Simulation summary

PET-OMAD-S (machine-learned potential) gives Nb5Mo in Cmmm a bulk modulus of 162 GPa.
r²SCAN gives a Zn atom occupying an Au lattice site (Zn_Au) in Ca5Au2Sn in Fmmm (1 in 8) a DOS near EF (about ±0.4 eV) of 0.592 states/eV per atom.